TiNbAl2 (P4/mmm), superlattice with 2/2 periodicity / HSE06 (remark: doubtful) / polycrystalline shear modulus in the Voigt-Reuss-Hill approximation 79.87 GPa / Hill-averaged Poisson ratio 0.259 / longitudinal acoustic velocity (polycrystalline average) 7.033 km/s / S-wave velocity of the polycrystalline material 4.012 km/s / elastic Debye temperature θD 523.6 K